First-principles data

We ran r2SCAN+rVV10 on monoclinic (P21/c) Hf0.75Zr0.25O2 with Ge on 3.12% of the cation sites (stress-free, one quasi-random Hf23Zr8GeO64 cell) (remark: not checked against measurements) and found that its bulk modulus (Voigt–Reuss–Hill average) is 194 GPa and its G_VRH is 97 GPa.
When polar orthorhombic (Pca21) ZrO2 with N on 3.12% of the anion sites and Cl on 3.12% of the anion sites (stress-free, Zr32O60N2Cl2 cell) is calculated with r²SCAN (remark: not checked against measurements), the bulk modulus (Voigt–Reuss–Hill average) is 192 GPa and the G_VRH is 100 GPa.